DFT results

Q: What does PBEsol give for a neutral O vacancy (next to 2 Al and 2 Ni) in NiAl2O4 (Imma) (28-atom cell) (remark: doubtful: the cell isn't fully relaxed)?
A: The total magnetic moment per cell is 6.712 μB and the maximum atom-resolved spin moment is 1.505 μB.